β-Sn-type InSb, -0.8% (001) biaxial strain
functional: PBEsol
ε_⊥ (normal to the (001) plane): 0.319 %

NiPtAg2Cu4 (space group P4/mmm), +1.2% (001) biaxial strain
functional: PBEsol
ε_⊥ (normal to the (001) plane): -1.735 %

CoAgCuAl (space group I-4m2), +2% (001) biaxial strain
functional: PBEsol
ε_⊥ (normal to the (001) plane): -3.050 %

tetragonal BaFe2As2 (space group I4/mmm), +1.2% biaxial strain in the (001) plane
functional: PBEsol
ε_⊥ (normal to the (001) plane): -1.638 %

Li4SrN2 (space group I41/amd), -0.5% (001) biaxial strain
functional: PBEsol
ε_⊥ (normal to the (001) plane): 0.215 %

MnZn3 (space group P4/mmm), -0.8% biaxial strain in the (001) plane
functional: PBE
ε_⊥ (normal to the (001) plane): 0.794 %

BaZn2Sn2 (space group P4/nmm), -1% (001) biaxial strain
functional: PBEsol
ε_⊥ (normal to the (001) plane): 1.419 %

Cd3F2Br4 (space group I4/mmm), +1.6% biaxial strain in the (001) plane
functional: PBEsol
ε_⊥ (normal to the (001) plane): -0.382 %

MgScS2I (space group I-4m2), -0.75% (001) biaxial strain
functional: r²SCAN
ε_⊥ (normal to the (001) plane): 0.776 %

ordered Ba0.5Sr0.5HfO3 (space group P4/mmm), +3% (001) biaxial strain
functional: PBEsol
ε_⊥ (normal to the (001) plane): -1.221 %

D1a MoNi4, +1% (001) biaxial strain
functional: PBE
ε_⊥ (normal to the (001) plane): -1.246 %

monoclinic HfO2, +1% (001) biaxial strain
functional: PBE
ε_⊥ (normal to the (001) plane): -0.873 %

beta-Mo2N, -1.2% (001) biaxial strain
functional: PBEsol
ε_⊥ (normal to the (001) plane): 1.223 %

La3Ni2B2N3 (space group I4/mmm), +2.4% biaxial strain in the (001) plane
functional: r²SCAN
ε_⊥ (normal to the (001) plane): -1.862 %

Fe4AsPCl2 (space group P4mm), +2% biaxial strain in the (001) plane
functional: PBE+D3(BJ)
ε_⊥ (normal to the (001) plane): -1.532 %

SrPbTi2O6 (space group I-42m), +4.5% (001) biaxial strain
functional: PBEsol
ε_⊥ (normal to the (001) plane): -2.830 %

ordered Si0.5Ge2.5N4 (space group I-4), +1% (001) biaxial strain
functional: PBE
ε_⊥ (normal to the (001) plane): -1.055 %

ZnGeSn2N4 (space group I-4), -2.4% (001) biaxial strain
functional: PBEsol
ε_⊥ (normal to the (001) plane): 3.370 %

Ba2HfPbO6 (space group P4/mmm), +3% biaxial strain in the (001) plane
functional: PBE
ε_⊥ (normal to the (001) plane): -1.520 %

stannite Cu2MnSnS4 (space group I-42m), +1.5% biaxial strain in the (001) plane
functional: PBEsol
ε_⊥ (normal to the (001) plane): -2.028 %

Ga3AsSb2 (space group I-4m2), +3% (001) biaxial strain
functional: PBEsol
ε_⊥ (normal to the (001) plane): -2.907 %

rutile TiO2, +1.5% (001) biaxial strain
functional: PBE
ε_⊥ (normal to the (001) plane): -0.861 %

tetragonal CuMnAs (space group P4/nmm), -1.5% biaxial strain in the (001) plane
functional: PBE
ε_⊥ (normal to the (001) plane): 1.115 %

CuAu-ordered Al0.5Ga0.5N, -1% (001) biaxial strain
functional: PBEsol
ε_⊥ (normal to the (001) plane): 1.093 %

Mg14CuCoO16 (space group P4/mmm), -1.5% (001) biaxial strain
functional: PBEsol
ε_⊥ (normal to the (001) plane): 1.153 %

Fe3Ni2 (space group P4/mmm), -2.4% biaxial strain in the (001) plane
functional: PBE
ε_⊥ (normal to the (001) plane): 2.286 %

tetragonal Ta (space group P42/mnm), -1% (001) biaxial strain
functional: PBE
ε_⊥ (normal to the (001) plane): 1.020 %

chalcopyrite CdSiAs2 (space group I-42d), +3% biaxial strain in the (001) plane
functional: PBE
ε_⊥ (normal to the (001) plane): -3.777 %

Fe8Co7Ni (space group P4/mmm), -3% (001) biaxial strain
functional: PBE
ε_⊥ (normal to the (001) plane): 4.705 %

TiAuCu2 (space group P4/mmm), -3% biaxial strain in the (001) plane
functional: PBEsol
ε_⊥ (normal to the (001) plane): 4.968 %

chalcopyrite CuGaSe2 (space group I-42d), +0.5% biaxial strain in the (001) plane
functional: PBE
ε_⊥ (normal to the (001) plane): -0.562 %

TiCoCuAl (space group P4mm), +1.6% (001) biaxial strain
functional: PBEsol
ε_⊥ (normal to the (001) plane): -1.916 %